Relaxed structures from a DFT study of C on Si's site near the interface of Al2O3 on 4H-SiC(0001)

They can include metastable forms and reference structures, such as a clean host or a free molecule. Learned potentials proposed many of the starting structures, and made any amorphous part.

A periodic cell (Al50C76H4O81Si74), relaxed in r2SCAN:
285
Lattice="11.0974 0 0 -0.4268 11.0892 0 0.2194 0.2714 24.2736" pbc="T T T"
C 8.172 0.825 0.113
C 10.355 3.155 0.192
C 7.354 3.756 0.202
C 0.317 8.338 0.193
C 5.551 9.663 0.194
C 0.012 0.162 0.298
C 5.179 1.557 0.327
C 4.438 4.527 0.282
C 1.323 5.368 0.341
C 6.359 6.566 0.294
C 8.568 8.932 0.262
C 2.252 2.459 0.371
C 9.442 6.04 0.405
C 2.535 10.615 0.357
C 4.888 6.035 0.681
Si 6.485 0.297 0.806
Si 8.64 2.549 0.773
Si 1.625 7.183 0.776
Si 6.799 8.383 0.809
Si 0.477 1.918 0.856
Si 5.672 3.28 0.879
Si 7.731 5.456 0.903
Si 3.863 9.325 0.875
Si 0.821 9.993 0.913
Si 8.96 10.71 0.867
Si 3.487 1.177 1.015
Si 2.694 4.183 0.984
Si 10.725 4.82 1.026
Si 9.843 7.766 0.983
C 4.737 6.245 2.487
C 6.469 0.329 2.723
C 8.614 2.552 2.711
C 1.737 7.039 2.709
C 6.891 8.466 2.708
C 3.475 1.114 2.845
C 0.496 1.85 2.757
C 5.629 3.285 2.765
C 2.62 4.074 2.825
C 7.744 5.495 2.78
C 9.863 7.75 2.833
C 3.875 9.248 2.751
C 0.894 9.979 2.789
C 9.009 10.7 2.759
C 10.723 4.79 2.856
Si 6.015 5.033 3.331
Si 3.048 5.82 3.319
Si 5.164 7.966 3.277
Si 1.753 0.609 3.417
Si 9.876 1.337 3.382
Si 6.91 2.054 3.371
Si 3.92 2.841 3.432
Si 0.915 3.559 3.436
Si 9.007 4.265 3.418
Si 0.061 6.529 3.429
Si 8.15 7.232 3.397
Si 2.176 8.74 3.391
Si 10.285 9.48 3.421
Si 7.305 10.19 3.374
Si 4.342 10.948 3.405
C 6.011 5.038 5.247
C 3.051 5.791 5.246
C 5.166 7.967 5.217
C 1.757 0.595 5.301
C 9.873 1.333 5.285
C 6.889 2.059 5.274
C 3.903 2.818 5.309
C 0.913 3.548 5.315
C 9.009 4.276 5.305
C 0.058 6.509 5.311
C 8.155 7.24 5.287
C 2.182 8.727 5.285
C 10.293 9.472 5.303
C 7.305 10.19 5.272
C 4.327 10.94 5.29
Si 6.46 0.335 5.909
Si 3.47 1.085 5.915
Si 0.481 1.822 5.927
Si 8.585 2.554 5.922
Si 5.615 3.308 5.901
Si 2.623 4.058 5.909
Si 10.722 4.779 5.928
Si 7.724 5.517 5.903
Si 4.746 6.264 5.893
Si 1.767 7.001 5.915
Si 9.864 7.741 5.916
Si 6.867 8.466 5.893
Si 3.897 9.206 5.895
Si 0.906 9.954 5.92
Si 9.008 10.696 5.912
C 6.449 0.33 7.794
C 3.468 1.079 7.798
C 0.483 1.812 7.81
C 8.576 2.551 7.811
C 5.615 3.305 7.793
C 2.619 4.043 7.802
C 10.719 4.769 7.813
C 7.733 5.516 7.791
C 4.747 6.256 7.79
C 1.762 6.981 7.806
C 9.863 7.736 7.793
C 6.866 8.467 7.787
C 3.894 9.206 7.796
C 0.91 9.939 7.804
C 9.007 10.693 7.797
Si 8.143 0.822 8.435
Si 5.18 1.574 8.415
Si 2.195 2.312 8.432
Si 10.287 3.035 8.429
Si 7.314 3.808 8.449
Si 4.33 4.531 8.427
Si 1.33 5.257 8.447
Si 9.438 6.015 8.434
Si 6.456 6.741 8.439
Si 3.467 7.482 8.437
Si 0.475 8.209 8.435
Si 8.574 8.962 8.425
Si 5.597 9.695 8.447
Si 2.614 10.444 8.436
Si 10.725 11.166 8.427
C 8.121 0.809 10.335
C 5.176 1.579 10.29
C 2.2 2.309 10.345
C 10.273 3.013 10.31
C 4.329 4.516 10.329
C 9.453 6.023 10.31
C 6.462 6.733 10.326
C 3.454 7.472 10.338
C 0.48 8.191 10.33
C 8.57 8.963 10.305
C 2.611 10.449 10.342
C 10.728 11.146 10.312
C 7.321 3.821 10.372
C 1.325 5.231 10.359
C 5.586 9.686 10.359
Si 3.486 1.089 10.945
Si 0.476 1.791 10.897
Si 8.56 2.529 10.897
Si 5.619 3.292 10.923
Si 2.625 4.03 10.94
Si 10.684 4.749 10.945
Si 4.761 6.25 10.938
Si 9.854 7.745 10.947
Si 3.878 9.193 10.948
Si 0.908 9.909 10.942
Si 8.999 10.679 10.9
Si 6.406 0.325 10.975
Si 7.778 5.569 11.027
Si 1.749 6.948 10.952
Si 6.871 8.45 10.991
H 0.505 1.747 12.374
H 4.73 6.223 12.43
O 10.559 4.655 12.53
O 9.079 10.741 12.54
O 6.187 0.394 12.616
O 3.622 1.166 12.627
O 8.453 2.456 12.566
O 5.604 3.194 12.6
O 2.777 4.024 12.625
O 1.823 6.897 12.614
O 9.736 7.909 12.602
O 6.905 8.316 12.592
O 3.766 9.283 12.602
O 0.894 9.709 12.586
O 7.97 5.734 12.658
Al 8.094 7.427 13.549
Al 4.244 10.854 13.483
Al 4.015 2.885 13.556
Al 6.892 2.323 13.735
Al 9.354 4.056 13.667
Al 2.006 8.477 13.653
Al 10.145 9.433 13.672
Al 9.567 1.027 13.771
Al 2.547 5.384 13.945
O 10.328 2.593 14.182
O 10.468 11.097 14.436
O 7.956 1.006 14.607
O 5.111 1.899 14.64
O 7.717 3.742 14.584
O 8.682 8.902 14.616
O 2.713 10.116 14.603
O 3.918 4.34 14.742
O 2.868 7.042 14.722
O 0.459 8.748 14.729
O 2.034 1.624 14.913
Al 1.085 11.002 14.89
O 1.255 4.505 14.966
Al 0.716 2.75 15.098
O 9.742 5.189 15.053
O 7.624 6.804 15.24
O 5.13 10.462 15.153
Al 7.936 5.11 15.716
Al 6.68 11.161 15.784
Al 0.115 5.446 15.972
Al 3.799 9.571 16.066
Al 8.142 8.365 16.222
Al 4.719 1.293 16.258
Al 4.415 4.316 16.431
Al 2.811 7.111 16.485
Al 0.346 8.582 16.531
O 0.926 6.858 16.586
O 0.596 10.588 16.637
O 11.011 2.319 16.697
O 6.202 4.336 16.764
O 4.509 7.985 16.824
O 2.263 8.813 16.806
O 6.387 1.347 16.907
O 7.338 9.988 16.909
O 9.705 8.48 17.141
O 3.471 11.031 17.093
O 4.02 2.686 17.159
O 3.233 5.476 17.249
O 8.853 5.013 17.328
Al 0.276 0.843 17.592
O 0.328 4.671 17.629
Al 6.852 2.918 17.695
O 7.265 7.417 17.712
Al 10.047 3.518 17.778
Al 1.922 10.248 17.938
O 8.535 2.575 18.094
Al 5.609 7.781 18.197
Al 1.873 5.105 18.405
Al 8.578 6.411 18.371
O 1.87 0.899 18.479
Al 3.249 2.004 18.606
O 9.655 11.191 18.559
O 0.556 9.082 18.74
Al 7.085 10.317 18.686
Al 9.857 9.063 18.97
O 5.544 9.449 18.952
O 2.349 3.474 19.176
O 10.623 2.627 19.3
O 6.123 3.431 19.35
O 2.849 9.521 19.311
Al 9.172 1.434 19.43
O 9.76 7.215 19.393
O 5.259 6.501 19.541
O 7.344 0.815 19.566
O 4.552 1.072 19.567
O 1.751 6.422 19.608
O 8.145 9.295 19.603
O 8.038 5.511 19.79
Al 4.266 10.367 19.757
Al 6.381 5.1 19.957
Al 1.64 8.36 20.021
Al 0.998 2.885 20.189
Al 5.965 2.006 20.45
Al 9.401 6.346 20.935
O 10.123 9.638 20.977
O 1.551 1.422 21.098
Al 4.324 6.833 21.091
O 9.66 1.071 21.191
O 0.721 4.295 21.177
Al 1.647 5.942 21.435
O 2.825 7.705 21.36
Al 8.42 9.196 21.405
O 3.521 5.303 21.543
O 4.313 10.089 21.509
Al 10.836 11.267 21.479
O 4.542 2.511 21.638
O -0.031 7.022 21.644
O 1.284 9.49 21.581
O 8.165 7.401 21.724
O 7.292 2.359 21.763
O 6.393 5.111 21.802
O 5.555 7.856 21.916
O 7.16 10.385 21.936
O 9.28 4.774 22.005
Al 3.046 1.495 22.141
Al 8.302 0.935 22.377
Al 2.851 9.267 22.445
Al 7.702 3.977 22.505
Al -0.109 8.671 22.508
Al 5.679 9.599 22.521
Al 6.766 6.767 22.605
Al 4.135 4.068 22.655
Al 10.894 4.312 22.714
O 9.239 9.18 23.122
O 2.748 11.069 23.126
O 0.285 0.333 23.155
O 2.718 2.907 23.172
O 1.252 5.394 23.192
H 5.378 1.815 23.508
H 9.71 6.369 23.591
O 4.204 6.99 24.049
C 3.38 8.164 24.246

A periodic cell (Al50C76H4O81Si74, charge +1, net moment 1 μB), relaxed in r2SCAN:
285
Lattice="11.0974 0 0 -0.4268 11.0892 0 0.2194 0.2714 24.2736" pbc="T T T"
C 4.234 4.19 0.032
C 8.188 0.833 0.113
C 10.348 3.132 0.199
C 7.323 3.807 0.177
C 0.518 8.243 0.171
C 5.607 9.696 0.23
C 0.064 0.109 0.286
C 5.194 1.537 0.323
C 2.202 2.334 0.347
C 1.312 5.295 0.339
C 6.236 6.71 0.341
C 8.681 8.934 0.268
C 9.416 6.043 0.395
C 2.61 10.497 0.356
C 3.675 7.456 0.493
Si 6.514 0.32 0.826
Si 8.626 2.575 0.765
Si 5.636 3.301 0.817
Si 6.888 8.485 0.834
Si 0.456 1.87 0.877
Si 2.64 4.08 0.943
Si 7.673 5.509 0.916
Si 1.772 7.043 0.894
Si 0.886 9.939 0.912
Si 9.004 10.723 0.857
Si 3.509 1.122 0.998
Si 10.698 4.799 1.023
C 4.86 6.719 1.033
Si 9.947 7.737 0.97
Si 3.981 9.323 0.999
C 4.771 6.366 2.543
C 6.488 0.368 2.74
C 8.617 2.583 2.703
C 5.618 3.346 2.722
C 6.93 8.512 2.733
C 3.487 1.132 2.834
C 0.506 1.863 2.768
C 2.643 4.097 2.797
C 7.755 5.537 2.78
C 1.762 7.041 2.772
C 9.906 7.764 2.824
C 3.91 9.292 2.836
C 0.926 9.982 2.79
C 9.042 10.727 2.753
C 10.735 4.806 2.854
Si 6.039 5.076 3.335
Si 1.769 0.623 3.422
Si 9.885 1.365 3.389
Si 6.912 2.104 3.362
Si 3.929 2.865 3.419
Si 0.93 3.577 3.437
Si 9.018 4.291 3.419
Si 3.065 5.838 3.356
Si 8.187 7.269 3.407
Si 5.22 8.064 3.394
Si 2.197 8.762 3.437
Si 10.313 9.499 3.424
Si 7.341 10.24 3.394
Si 4.364 11.004 3.444
Si 0.073 6.535 3.456
C 6.024 5.071 5.243
C 1.774 0.614 5.303
C 9.884 1.361 5.286
C 6.898 2.098 5.266
C 3.917 2.842 5.299
C 0.931 3.572 5.312
C 9.023 4.304 5.301
C 3.076 5.808 5.26
C 0.076 6.528 5.325
C 8.179 7.27 5.291
C 5.195 8.008 5.276
C 2.203 8.747 5.313
C 10.312 9.494 5.304
C 7.327 10.226 5.284
C 4.344 10.976 5.314
Si 6.479 0.373 5.921
Si 3.482 1.114 5.928
Si 0.495 1.844 5.931
Si 8.596 2.583 5.924
Si 5.625 3.338 5.904
Si 2.64 4.076 5.92
Si 10.737 4.798 5.938
Si 7.742 5.545 5.909
Si 4.766 6.289 5.918
Si 1.785 7.02 5.936
Si 9.886 7.765 5.93
Si 6.903 8.502 5.923
Si 3.913 9.244 5.932
Si 0.921 9.978 5.937
Si 9.031 10.724 5.924
C 6.467 0.358 7.798
C 3.48 1.103 7.803
C 0.497 1.832 7.81
C 8.588 2.575 7.808
C 5.627 3.33 7.792
C 2.633 4.063 7.806
C 10.733 4.788 7.815
C 7.746 5.539 7.791
C 4.763 6.279 7.801
C 1.779 7.001 7.818
C 9.88 7.757 7.8
C 6.889 8.493 7.802
C 3.91 9.232 7.817
C 0.925 9.961 7.812
C 9.026 10.715 7.803
Si 11.168 0.099 8.439
Si 8.161 0.845 8.44
Si 5.193 1.599 8.42
Si 2.207 2.334 8.439
Si 10.3 3.055 8.433
Si 4.343 4.552 8.437
Si 9.453 6.034 8.441
Si 6.473 6.763 8.449
Si 0.49 8.231 8.446
Si 8.595 8.985 8.438
Si 7.326 3.83 8.452
Si 1.343 5.275 8.457
Si 3.483 7.505 8.454
Si 5.617 9.723 8.459
Si 2.626 10.468 8.45
C 8.138 0.827 10.332
C 5.188 1.598 10.29
C 2.21 2.326 10.344
C 10.285 3.028 10.309
C 4.34 4.535 10.334
C 9.463 6.037 10.313
C 6.473 6.751 10.328
C 3.469 7.493 10.348
C 0.49 8.209 10.334
C 8.585 8.979 10.31
C 2.622 10.466 10.348
C 10.742 11.163 10.322
C 7.331 3.836 10.37
C 1.334 5.247 10.363
C 5.606 9.711 10.362
Si 3.495 1.104 10.943
Si 0.489 1.809 10.905
Si 8.573 2.545 10.897
Si 5.629 3.309 10.928
Si 2.635 4.045 10.941
Si 4.774 6.269 10.948
Si 9.012 10.693 10.905
Si 6.424 0.351 10.975
Si 10.692 4.761 10.954
Si 7.785 5.582 11.027
Si 1.759 6.967 10.953
Si 9.864 7.757 10.951
Si 6.884 8.467 10.996
Si 3.899 9.217 10.955
Si 0.921 9.923 10.957
H 0.524 1.77 12.38
H 4.748 6.238 12.438
O 10.551 4.65 12.536
O 9.078 10.737 12.542
O 6.218 0.444 12.619
O 3.626 1.174 12.621
O 8.46 2.461 12.561
O 5.609 3.198 12.601
O 2.782 4.023 12.623
O 1.813 6.91 12.606
O 9.737 7.905 12.603
O 6.91 8.325 12.593
O 3.818 9.318 12.598
O 0.903 9.714 12.6
O 7.962 5.736 12.655
Al 4.025 2.873 13.546
Al 8.083 7.411 13.548
Al 4.267 10.875 13.487
Al 6.893 2.279 13.712
Al 9.349 4.021 13.665
Al 1.977 8.45 13.669
Al 10.13 9.41 13.682
Al 9.569 1.001 13.785
Al 2.544 5.344 13.958
O 10.33 2.566 14.181
O 10.459 11.066 14.447
O 7.96 0.98 14.611
O 5.095 1.844 14.619
O 7.707 3.709 14.579
O 8.67 8.88 14.618
O 2.704 10.073 14.598
O 3.919 4.308 14.74
O 2.85 7.001 14.715
O 0.438 8.705 14.73
O 2.024 1.581 14.927
Al 1.081 10.964 14.878
O 1.25 4.463 14.969
Al 0.71 2.709 15.109
O 9.728 5.157 15.052
O 5.136 10.43 15.145
O 7.615 6.775 15.233
Al 7.926 5.078 15.708
Al 6.684 11.128 15.783
Al 0.101 5.406 15.961
Al 3.798 9.525 16.038
Al 4.712 1.252 16.242
Al 8.134 8.326 16.217
Al 4.409 4.281 16.428
Al 2.801 7.068 16.474
Al 0.334 8.537 16.537
O 0.918 6.811 16.589
O 0.578 10.535 16.623
O 10.979 2.265 16.698
O 6.19 4.304 16.769
O 4.504 7.93 16.784
O 2.26 8.768 16.794
O 6.374 1.308 16.898
O 7.348 9.954 16.908
O 4.013 2.649 17.137
O 9.69 8.417 17.147
O 3.465 10.984 17.069
O 3.219 5.433 17.235
O 8.833 4.966 17.329
Al 0.253 0.784 17.574
O 0.302 4.614 17.61
Al 6.831 2.877 17.683
O 7.272 7.376 17.701
Al 10.014 3.468 17.769
Al 1.918 10.221 17.9
O 8.505 2.519 18.094
Al 5.607 7.713 18.146
O 1.855 0.863 18.441
Al 1.85 5.048 18.364
Al 8.592 6.382 18.36
Al 3.235 1.961 18.572
O 9.643 11.141 18.573
O 0.541 9.033 18.699
Al 7.086 10.248 18.685
O 5.542 9.378 18.899
Al 9.846 9.021 18.971
O 2.328 3.425 19.152
O 10.576 2.592 19.312
O 2.839 9.495 19.277
Al 9.141 1.386 19.429
O 6.113 3.375 19.357
O 9.758 7.181 19.412
O 4.558 1.021 19.489
O 5.243 6.404 19.455
O 7.324 0.741 19.582
O 1.703 6.364 19.561
O 8.136 9.237 19.626
Al 4.281 10.325 19.676
O 8.042 5.49 19.791
Al 6.391 5.05 19.931
Al 1.638 8.293 19.93
Al 0.976 2.826 20.154
Al 5.922 1.928 20.424
Al 9.386 6.293 20.939
O 1.49 1.325 21.025
Al 4.324 6.762 20.986
O 10.124 9.591 20.976
O 9.599 1.016 21.215
O 0.735 4.226 21.177
O 2.835 7.663 21.237
Al 1.617 5.894 21.383
Al 8.42 9.139 21.426
O 4.354 10.049 21.43
O 3.479 5.257 21.486
O 1.296 9.432 21.523
Al 10.763 11.236 21.478
O 4.409 2.363 21.592
O -0.022 6.957 21.637
O 7.216 2.302 21.778
O 6.408 5.08 21.782
O 8.208 7.346 21.825
O 5.616 7.755 21.756
O 9.285 4.704 21.994
O 7.139 10.276 22
Al 2.921 1.337 22.134
Al 2.9 9.25 22.247
Al 8.223 0.869 22.376
Al 3.936 3.885 22.508
Al 7.681 3.936 22.473
Al -0.047 8.605 22.47
Al 6.735 6.718 22.602
Al 5.616 9.46 22.56
Al 10.899 4.253 22.703
O 0.438 0.374 23.139
O 2.537 2.755 23.132
O 9.34 9.193 23.134
O 2.816 10.931 23.129
O 1.252 5.367 23.186
O 3.911 8.294 23.433
H 5.383 1.784 23.504
H 9.694 6.352 23.581

A periodic cell (Al50C76H4O81Si74, charge +1, net moment 1 μB), relaxed in r2SCAN:
285
Lattice="11.0974 0 0 -0.4268 11.0892 0 0.2194 0.2714 24.2736" pbc="T T T"
C 8.166 0.779 0.11
C 10.314 3.061 0.204
C 7.306 3.723 0.187
C 4.326 4.673 0.194
C 3.562 7.337 0.227
C 0.457 8.173 0.204
C 8.64 8.861 0.247
C 5.566 9.634 0.153
C 0.055 0.069 0.284
C 5.152 1.557 0.295
C 4.741 6.132 0.292
C 6.185 6.561 0.253
C 2.597 10.427 0.28
C 2.25 2.363 0.373
C 1.241 5.22 0.358
C 9.376 5.973 0.405
Si 6.468 0.278 0.79
Si 8.6 2.496 0.78
Si 5.611 3.315 0.834
Si 1.738 6.962 0.85
Si 6.804 8.378 0.784
Si 8.979 10.655 0.847
Si 0.462 1.836 0.874
Si 7.646 5.409 0.893
Si 3.947 9.126 0.887
Si 0.87 9.871 0.882
Si 3.492 1.053 0.979
Si 2.622 4.115 1.001
Si 10.651 4.728 1.034
Si 9.902 7.673 0.98
C 6.45 0.29 2.707
C 8.584 2.513 2.711
C 5.581 3.274 2.736
C 6.882 8.422 2.7
C 9.01 10.655 2.743
C 3.461 1.052 2.818
C 0.482 1.796 2.765
C 2.608 4.028 2.84
C 7.701 5.466 2.774
C 1.744 6.953 2.76
C 9.864 7.693 2.83
C 3.878 9.185 2.761
C 0.904 9.912 2.77
C 10.697 4.734 2.864
C 4.725 6.228 2.987
Si 1.743 0.547 3.414
Si 9.857 1.293 3.385
Si 6.876 2.019 3.355
Si 3.896 2.783 3.433
Si 8.981 4.225 3.423
Si 6.016 4.974 3.424
Si 8.143 7.196 3.402
Si 5.176 7.97 3.398
Si 2.175 8.678 3.41
Si 10.287 9.429 3.413
Si 7.304 10.157 3.365
Si 4.327 10.9 3.404
Si 0.891 3.504 3.45
Si 3.004 5.749 3.457
Si 0.045 6.47 3.451
C 1.748 0.549 5.3
C 9.858 1.295 5.284
C 6.867 2.023 5.264
C 3.89 2.773 5.313
C 0.899 3.503 5.325
C 8.993 4.241 5.307
C 6.016 4.982 5.316
C 3.021 5.733 5.341
C 0.046 6.466 5.327
C 8.144 7.203 5.294
C 5.168 7.955 5.302
C 2.179 8.678 5.302
C 10.287 9.431 5.298
C 7.298 10.154 5.267
C 4.313 10.899 5.29
Si 6.447 0.296 5.91
Si 3.457 1.041 5.926
Si 0.468 1.776 5.935
Si 8.568 2.516 5.923
Si 5.601 3.256 5.932
Si 10.709 4.737 5.944
Si 7.724 5.481 5.937
Si 4.739 6.225 5.939
Si 9.855 7.705 5.929
Si 6.874 8.44 5.931
Si 3.883 9.179 5.936
Si 0.898 9.912 5.932
Si 9.002 10.658 5.916
Si 2.605 3.999 5.951
Si 1.746 6.963 5.96
C 6.44 0.295 7.795
C 3.458 1.042 7.807
C 0.474 1.776 7.816
C 8.565 2.518 7.811
C 5.605 3.265 7.812
C 2.609 3.998 7.829
C 10.711 4.735 7.824
C 7.731 5.487 7.812
C 4.743 6.224 7.824
C 1.751 6.952 7.837
C 9.858 7.706 7.804
C 6.868 8.437 7.814
C 3.881 9.176 7.825
C 0.902 9.904 7.814
C 9 10.659 7.8
Si 8.134 0.789 8.441
Si 5.17 1.536 8.431
Si 10.277 3.001 8.44
Si 4.322 4.495 8.45
Si 8.573 8.933 8.447
Si 10.716 11.133 8.438
Si 2.185 2.272 8.453
Si 7.308 3.776 8.461
Si 1.323 5.223 8.466
Si 9.435 5.987 8.452
Si 6.455 6.709 8.467
Si 3.459 7.45 8.466
Si 0.466 8.18 8.46
Si 5.591 9.663 8.466
Si 2.602 10.414 8.46
C 8.114 0.783 10.336
C 5.171 1.551 10.301
C 10.266 2.989 10.321
C 4.323 4.489 10.342
C 9.452 6.003 10.322
C 8.568 8.94 10.323
C 10.722 11.118 10.32
C 2.193 2.279 10.361
C 7.318 3.798 10.374
C 1.324 5.206 10.368
C 6.461 6.704 10.352
C 3.45 7.444 10.361
C 0.476 8.166 10.352
C 5.58 9.656 10.371
C 2.603 10.425 10.363
Si 0.469 1.763 10.909
Si 8.549 2.504 10.904
Si 5.617 3.267 10.929
Si 8.992 10.658 10.915
Si 6.401 0.296 10.985
Si 3.483 1.066 10.966
Si 2.619 4.003 10.954
Si 10.686 4.729 10.95
Si 7.783 5.542 11.044
Si 4.758 6.22 10.958
Si 1.745 6.921 10.974
Si 9.852 7.724 10.97
Si 6.869 8.425 11.007
Si 3.872 9.166 10.967
Si 0.9 9.885 10.959
H 0.498 1.715 12.383
H 4.724 6.191 12.45
O 10.583 4.675 12.534
O 9.072 10.741 12.549
O 6.179 0.349 12.617
O 3.629 1.157 12.643
O 8.43 2.446 12.565
O 5.607 3.199 12.599
O 2.769 4.018 12.634
O 1.827 6.873 12.637
O 9.744 7.901 12.624
O 6.907 8.292 12.607
O 3.749 9.259 12.62
O 0.883 9.689 12.605
O 8.004 5.703 12.677
Al 4.247 10.834 13.482
Al 4.011 2.911 13.566
Al 8.113 7.436 13.565
Al 9.353 4.123 13.666
Al 2.007 8.492 13.68
Al 10.168 9.445 13.696
Al 9.567 1.058 13.754
Al 6.904 2.368 13.757
Al 2.551 5.436 13.927
O 10.326 2.635 14.136
O 10.487 11.134 14.413
O 7.965 1.035 14.61
O 5.143 1.96 14.638
O 7.738 3.776 14.6
O 8.698 8.923 14.624
O 2.715 10.156 14.609
O 3.936 4.408 14.727
O 2.876 7.099 14.729
O 0.469 8.76 14.781
O 2.042 1.704 14.88
Al 1.101 11.079 14.871
O 1.266 4.569 14.961
Al 0.707 2.821 15.051
O 9.76 5.243 15.062
O 5.152 10.477 15.145
O 7.62 6.832 15.246
Al 7.939 5.147 15.732
Al 6.695 11.182 15.781
Al 0.14 5.507 15.978
Al 3.822 9.627 16.069
Al 4.748 1.382 16.244
Al 8.149 8.388 16.222
Al 4.446 4.409 16.41
Al 2.846 7.174 16.486
O 10.958 2.401 16.631
O 0.983 6.897 16.643
Al 0.376 8.623 16.604
O 0.59 10.691 16.619
O 6.237 4.402 16.757
O 4.536 8.015 16.815
O 6.406 1.385 16.897
O 2.316 8.895 16.864
O 7.372 10.017 16.908
O 3.474 11.134 17.039
O 4.064 2.787 17.128
O 9.704 8.453 17.16
O 8.877 5.066 17.332
O 3.262 5.548 17.266
Al 0.231 0.955 17.557
O 0.343 4.714 17.64
Al 6.861 2.957 17.669
Al 10.038 3.576 17.746
O 7.294 7.453 17.724
Al 1.919 10.46 17.858
O 8.534 2.62 18.084
Al 5.629 7.783 18.19
O 1.839 1.125 18.384
Al 1.881 5.183 18.401
Al 8.646 6.485 18.364
O 9.663 11.217 18.548
Al 3.289 2.127 18.565
O 0.579 9.071 18.623
Al 7.124 10.307 18.689
O 5.543 9.481 18.89
Al 9.901 9.078 18.974
O 10.637 2.614 19.229
O 2.396 3.573 19.197
O 6.175 3.452 19.342
Al 9.158 1.463 19.394
O 9.813 7.247 19.444
O 2.674 10.028 19.369
O 4.602 1.191 19.479
O 5.356 6.451 19.499
O 7.371 0.809 19.564
O 8.192 9.299 19.628
O 1.698 6.447 19.683
Al 4.3 10.471 19.66
O 8.121 5.526 19.782
Al 1.788 8.425 19.822
Al 6.466 5.106 19.918
Al 1.031 2.827 20.086
Al 5.954 2.028 20.421
O 3.408 8.151 20.573
Al 9.425 6.279 20.932
Al 4.429 6.897 21.023
O 10.227 9.689 20.968
O 1.54 1.373 21.052
O 9.634 1.159 21.197
O 0.688 4.169 21.171
Al 1.492 5.811 21.411
Al 8.531 9.173 21.415
O 4.522 10.334 21.43
Al 11.172 0.263 21.481
O 1.394 9.042 21.533
O 4.459 2.575 21.593
O 3.43 5.482 21.589
O 11.012 6.827 21.746
O 7.22 2.327 21.781
O 6.423 5.123 21.781
O 8.279 7.372 21.777
O 5.744 7.883 21.827
O 9.251 4.67 22.003
Al 3.051 9.312 22.035
O 7.289 10.355 21.969
Al 3.023 1.44 22.113
Al 8.277 0.937 22.368
Al 7.666 3.936 22.493
Al 0.003 8.514 22.522
Al 5.769 9.607 22.458
Al 3.961 4.083 22.571
Al 6.846 6.755 22.55
Al 10.848 4.177 22.709
O 2.769 10.945 23.031
O 0.396 0.337 23.137
O 3.571 7.99 23.107
O 9.371 9.14 23.123
O 2.673 2.839 23.175
O 1.232 5.232 23.205
H 5.355 1.797 23.475
H 9.679 6.286 23.593
